At the r2SCAN+rVV10 level, CaBe2As2 (P-3m1) shows a calculated band gap of 0.9 eV.